## an O vacancy with added NH near the interface of amorphous SiO2 on amorphous InGaZnO4 (model 2), 3.2 Å into the amorphous InGaZnO4 from interface 1
r2SCAN results
remark: one site in one model; shallow levels aren't counted; the passivant doesn't stay bonded at the defect; includes a wider rearrangement of the stack
stable defect charge at EF − EV = 0, with EV that of a-InGaZnO4: 2 e
q at EF = E_CBM of amorphous InGaZnO4: 0.00 e

## O vacancy with 2 added H atoms near the amorphous Al2O3/amorphous InGaZnO4 interface, at a depth of 6.6 Å in amorphous InGaZnO4 from interface 2
HSE06 results
remark: one site in one model; shallow levels aren't counted; the passivant doesn't stay bonded at the defect; a nearby site is lower; a lower state of another sort isn't counted; includes a wider rearrangement of the stack
stable defect charge at EF − EV = 0, with EV that of a-InGaZnO4: 4 e
q at EF = E_CBM of amorphous InGaZnO4: 2 e